* chalcopyrite CuBSe2 in I-42d: MACE-MPA-0 (machine-learned potential) mean atomic volume 18 Å3/atom